First-principles data

rhombohedral ordered Sr0.5Ca0.5O (R-3m), at 4 GPa by rigid-ion Morse (force field) => C44 84.10 GPa
TiCu (R-3m) by EAM (force field) (remark: doubtful: it relaxed to a cell whose proportions differ from the given one's by over 8%) => C44 32.59 GPa
trigonal Ru2NiGe2Si (P3m1) by MACE-MPA-0 (machine-learned potential) => C44 12.00 GPa, ν (Hill average) 0.475, polycrystalline P-wave velocity 4.863 km s⁻¹, polycrystalline shear wave velocity 1.062 km s⁻¹, θD from elastic constants 152.9 K
Mn5Fe3 (I4/mmm) by MEAM (force field) => C44 67.70 GPa, ν (Hill average) 0.363, polycrystalline P-wave velocity 5.283 km s⁻¹, polycrystalline shear wave velocity 2.451 km s⁻¹, θD from elastic constants 357.1 K